formula  theory  specific resistance [fΩ m²]
a Σ11(113) grain boundary in Cu  r2SCAN (on a learned potential's structure)  0.06167